Calculations on VAl (R-3m) with r²SCAN yield a formation energy from the elements of -0.10 eV/atom.
Calculations on RbSbTe2 (R3m, No. 160) with PET-OMat-S (machine-learned potential) yield a formation energy from the elements of -0.52 eV/atom.
Calculations on the Ti-Zr-Zn compound Ti2ZrZn (P4mm, No. 99) with MACE-MPA-0 (machine-learned potential) yield a formation energy from the elements of -0.11 eV/atom.
Calculations on I2O2Pb2Sr (C2/m, No. 12) with r²SCAN (remark: doubtful: it includes the strain energy of another functional's geometry) yield a formation energy from the elements of -1.65 eV/atom.
With r²SCAN, we obtain for rubidium potassium mercury phosphide (Rb2K2HgP2) (R-3m, No. 166) a formation energy from the elements of -0.47 eV/atom.
With HSE, we obtain for TaMoRu4Pt2 (I4/mmm) a formation energy from the elements of -0.42 eV/atom.
With optB88-vdW, we obtain for Mg2Pb3S3Se2 (R-3m, No. 166) a formation energy from the elements of -0.98 eV/atom.
With vdW-DF-cx, we obtain for calcium platinum selenide (Ca2PtSe) (R-3m, No. 166) a formation energy from the elements of -1.36 eV/atom.
Calculations on the Ti-W-Cu compound Ti4WCu3 (P4/mmm, No. 123) with MACE-MPA-0 (machine-learned potential) yield a formation energy from the elements of -0.06 eV/atom.
Calculations on NiAu2Zn3 (P4/mmm) with r²SCAN yield a formation energy from the elements of -0.21 eV/atom.
Calculations on Zr2VSe3Te3 (P3m1) with rVV10 yield a formation energy from the elements of -0.87 eV/atom.
With optB86b-vdW, we obtain for ZrTa2Hf3 (P4/mmm) a formation energy from the elements of 0.15 eV/atom.
Calculations on strontium scandium arsenide (SrScAs) (P4/nmm, No. 129) with r²SCAN yield a formation energy from the elements of -1.06 eV/atom.
With r2SCAN+SOC, we obtain for cesium thorium tin sulfide (Cs2ThSnS4) (P2/m, No. 10) a formation energy from the elements of -1.57 eV/atom.
With HSE, we obtain for the Ag-Pd-Ni compound Ag2Pd2Ni (P2/m, No. 10) (remark: doubtful) a formation energy from the elements of -0.10 eV/atom.
With r²SCAN, we obtain for calcium nickel carbide (CaNiC2) (Amm2, No. 38) a formation energy from the elements of -0.32 eV/atom.
With GGA-PBEsol, we obtain for the Pt-Cd-Ga compound Pt2CdGa2 (P-3m1, No. 164) a formation energy from the elements of -0.47 eV/atom.
With LDA+SOC, we obtain for Fr2Rb6Te3Se (Fmm2) (remark: doubtful: it includes the strain energy of another functional's geometry) a formation energy from the elements of -0.99 eV/atom.
Calculations on C2CuN2S2 (C2/m, No. 12) with rVV10 yield a formation energy from the elements of 0.16 eV/atom.
With HSE06+D3(BJ), we obtain for HfPt2Se5Te (Cm, No. 8) a formation energy from the elements of -0.70 eV/atom.
Calculations on iron gallium silicide (Fe3GaSi2) (P6/mmm, No. 191) with HSE yield a formation energy from the elements of -0.11 eV/atom.
With MS2, we obtain for lithium yttrium selenide (LiYSe2) (P3m1, No. 156) a formation energy from the elements of -1.81 eV/atom.
Calculations on hafnium manganese cobalt germanide (HfMnCoGe) (F-43m, No. 216) with PET-OMat-S (machine-learned potential) yield a formation energy from the elements of -0.33 eV/atom.
With MACE-MPA-0+D3(BJ) (machine-learned potential), we obtain for ordered Ba0.5Sr0.5SeO3 (R-3, No. 148) a formation energy from the elements of -2.05 eV/atom.